* Cu (copper) (Fm-3m), P bound to a monovacancy, vacancies in equilibrium, under 1 bar each of PH3 and H2, if no compound forms: PBEsol on rescaled r2SCAN geometries (remark: not checked against measurements; beyond the dilute limit, so only a formal value) log10 of the phosphorus solubility (atoms per host atom) at 100 °C 3.8, log10 of the phosphorus solubility (atoms per host atom) at 400 °C 2.8, log10 of the phosphorus solubility (atoms per host atom) at 800 °C 2.4
* RuAl (ruthenium aluminide) (Pm-3m), interstitial P (P$_{\mathrm{i}}$), under 1 bar each of PH3 and H2, if no compound forms: PBEsol on rescaled r2SCAN geometries (remark: not checked against measurements) log10 of the phosphorus solubility (atoms per host atom) at 100 °C -35.3, log10 of the phosphorus solubility (atoms per host atom) at 400 °C -19.4, log10 of the phosphorus solubility (atoms per host atom) at 800 °C -11.9
* Mo (Im-3m), P trapped at a vacancy, vacancies in equilibrium, under 1 bar of P2, if no compound forms: DFT-r2SCAN (remark: not checked against measurements; beyond the dilute limit, so only a formal value) log10 of the phosphorus solubility (atoms per host atom) at 100 °C 7.9, log10 of the phosphorus solubility (atoms per host atom) at 400 °C 2.7, log10 of the phosphorus solubility (atoms per host atom) at 800 °C 0.3